Simulation summary

## Ni2CuAl5 (P2)
PBEsol results
volume: 13.2 Å³/atom